Simulation summary

compound	space group	system	method	remark	result
aqueous cleavage of the Ga-O bond of Ga(OH)2(H2O)-OZn(OH)(H2O)2 (a cluster model of an oxide of In, Ga, Zn or Sn, such as IGZO or ITO) by OH⁻	-	3 further explicit waters, etchant at 1 mol/L, hydrolysis	r2SCAN-D4/SMD//B3LYP-D4	this method missed its lab check; the change with temperature is unreliable; the metal has fewer neighbors than in many solids, so may react far more easily than its film; the metal may hold too few waters; ωB97M-V's barriers on metals are below measured ones; forms with a further bridge, which can be much lower, were left out	decadic logarithm of the Eyring–Polanyi rate per bond in s⁻¹ at 80 °C with etchant at 1 mol dm⁻³ 9.1
interstitial Cl in a stack of amorphous HfO2 and amorphous SiO2 between TiN(001) electrodes with 1.7 more O per nm²	-	2.3 Å from the electrode's outer plane at interface 1 (with the amorphous HfO2), 8.6×10¹³ per cm²	r2SCAN meta-GGA	one site in one model; the defect moves or rebonds away from this site; includes a wider rearrangement of the stack; not checked against measurements	defect formation energy at the electrode Fermi level, referenced to Cl2 molecules -2.36 eV
a-InGaZnO4 with 6.9 surface OH sites per nm²	-	band of the Ga-O stretch of OH bonded to Ga (one mode per cell) at the reacting site after the step O-Si(SiCl3)Cl2* + H2O → O-Si(SiCl3)Cl(OH)* + HCl (earlier: Si2Cl6 binds at O-H and loses Cl as HCl; SiCl3 = trichlorosilyl), 1.2 nm² cell	rev-vdW-DF2	such values missed their lab check in r2SCAN+rVV10; one small patch, and a learned potential made the glass; the product may have lower forms	harm. freq. 563 1/cm
c-BP	-	W atom occupying a B lattice site, neutral, 1 unpaired electron	r2SCAN + T-matrix and Boltzmann transport	this method missed its lab check; leaves out scattering by the defect's spin or reorientation; rough, as its electronic state depends on the k-points; the force constants are rough; sensitive to a small gap between the defect's levels	defect density required to reduce the lattice thermal conductivity by 10% at room temperature 8.9e+17 per cm³; defect density required to reduce the lattice thermal conductivity by 50% at room temperature 1.7e+19 per cm³
a 5-atom Mg cluster on α-cristobalite SiO2(101) with 4.9 single silanols per nm²	-	lowest flat-lying form	r2SCAN+rVV10	may include a change of the surface itself	min. d(Mg–Mg), intracluster 3.02 Å; nearest-neighbour distance to surface O 2.14 Å; total Bader charge of the cluster 0.55 e; net spin magnetisation of the cluster by Hirshfeld partitioning 0.1 Bohr magnetons; E_adh, frozen free-cluster reference (positive = bound) 1.36 eV
amorphous 5:1:6 indium-gallium-zinc oxide	-	O atom (bonded to 3 In and 1 Zn at 2.19 to 2.27 Å), defect-free, quenched sample 7	r2SCAN with semicore states	such values missed their lab check; a learned potential made the glass	¹⁷O C_Q 2.97 MHz
amorphous In-Ga-Zn oxide (In:Ga:Zn = 1:3:6)	-	O atom (bonded to 1 In and 3 Zn; 2.76 Å from the defect) at an O vacancy holding one H (charge -1; as H on metal; the missing O was bonded to 1 Ga and 3 Zn; nearest metals Zn at 1.9 Å, Zn at 2.0 Å, Ga at 2.1 Å, Zn at 2.7 Å and Ga at 2.8 Å)	LAK on r2SCAN geometries	such values missed their lab check; a learned potential made the glass; metals trap two of the electrons, and in HSE06 such forms are almost never as stable as charge +1	¹⁷O C_Q -1.08 MHz
amorphous ZrO2/amorphous Al2O3 heterostructure	-	O vacancy (charge 0; 3.0 Å into the amorphous Al2O3 from the interface; nearest its centre are Al at 1.6 Å, Al at 1.8 Å and Al at 2.1 Å) in a stack	PBEsol on HSE06 geometries	atoms' shifts narrowly missed their lab check; one small model of the interface	initial-state O 1s binding energy shift due to the defect, for a single atom 2.7 Å from the defect centre -0.05 eV; change in O 1s binding energy on introducing the defect (initial-state model, single atom, lower in value of 2 kinds of site 2.8 Å from the defect centre) -0.27 eV; defect-induced ΔEB(O 1s) (initial state, one atom 2.8 Å from the defect center, higher of 2 distinct values there) 0.15 eV; initial-state Al 2p binding energy shift due to the defect, for a single atom 2.9 Å from the defect centre -0.02 eV; initial-state O 1s binding energy shift due to the defect, for a single atom 2.9 Å from the defect centre -0.12 eV; initial-state Al 2p binding energy shift due to the defect, for a single atom 3.0 Å from the defect centre -0.11 eV
electron-impact cracking of SnF4(NH3) gas to SnF4⁺ + NH3 + 2e⁻	-	-	CCSD(T)//ωB97X-D3(BJ)	not checked against measurements	Eth (thermochemical, 0 K) 15.52 eV
Si self-diffusion along the Σ19 (331)[1-10] symmetric tilt grain boundary in diamond-cubic Si	-	charge 0	DFT (PBEsol)	not checked against measurements; not relaxed in its magnetic state	migration activation energy of Si monovacancies along [1-10] 0.83 eV; migration activation energy of Si monovacancies along [11-6] 1.30 eV
pristine iridium (111) substrate	-	Al atom (bonded to 3 N, and to Ir of the surface) of intact adsorbed Al(NMe2)3, coverage 0.98 per nm²	r2SCAN+rVV10	-	smallest bonded Al–N distance 1.81 Å; max. Al-N bond distance 1.93 Å; r(Al_ads–Ir_surf) 2.50 Å; height along the surface normal, measured from the adsorbate-free slab's topmost heavy atom 2.2 Å
initial complex of HfH2F2 with AlH3 on the gas-phase ligand-exchange pathway to HfH3F + AlH2F	-	singlet	ωB97X-D3(BJ)	-	Al-F internuclear distance for the bond formed in going from reactants to products 3.94 Å; Mayer bond index of the Al-F bond that the reaction creates 0.00
amorphous InZnO_x (In/Zn = 1/1)	-	O atom (bonded to 2 In and 2 Zn; 3.05 Å from the defect) at interstitial H (charge -1; as H on metal; nearest metals Zn at 1.7 Å, Zn at 1.7 Å, Zn at 2.1 Å, In at 3.4 Å and Zn at 3.5 Å)	HSE06 on r2SCAN geometries	such values missed their lab check; a learned potential made the glass; usually not the lowest form at this charge; includes a lasting rearrangement of the glass; the sign means little, as η is near 1	¹⁷O C_Q 2.08 MHz
α-Al2O3	R-3c	Zn atom occupying an Al lattice site adjacent to a Zn atom occupying an Al lattice site, in its lowest form at each charge	r2SCAN meta-GGA	the spin is unsure; the supercell may bias an open shell's anisotropy; not checked against measurements	lowest of the three principal elastic dipole components, charge +1, Fermi level pinned to the VBM (positive = lattice dilation) 9.3 eV; intermediate principal double-force moment of the defect (elastic dipole, positive = expansive), charge +1, Fermi level at the top of the valence band 11.5 eV; largest principal value of the elastic dipole tensor in charge state +1 with the Fermi level at the VBM (positive for lattice expansion) 17.7 eV
InN	P63mc	wurtzite structure, in shear on (0001) along [2-1-10], other stresses relaxed	RPBE	not checked against measurements	engineering shear strain γ at the ideal shear strength 28 %
amorphous SiOₓ with x = 1.5 (modelled as Si44O66)	-	reaction Si-Si + H2 → Si-H + H-Si of one molecule with one Si-Si bond, at one 2.34 Å bond picked as typical, with the attacked Si bonded to 2 O and 2 Si, and the leaving Si to 4 Si at angles of 96°, 97° and 104° to the bond	transition-state theory on r2SCAN+rVV10	not checked against measurements; the glass is a bond-switching model; other bonds change too; no tunnelling or back reaction	log10 of the attempt frequency in s⁻¹ at 25 °C, including the zero-point energy factor 13.7; log₁₀ k (k in s⁻¹, from the reactant complex, 400 °C) -1.6; log10(r/s⁻¹) for the per-bond rate r at 400 °C and an equilibrium gas pressure of 1 bar -10.8; log10 of the attempt frequency in s⁻¹ at 400 °C, including the zero-point energy factor 13.0; log₁₀ k (k in s⁻¹, from the reactant complex, 900 °C) 4.3; log10(r/s⁻¹) for the per-bond rate r at 900 °C and an equilibrium gas pressure of 1 bar -3.4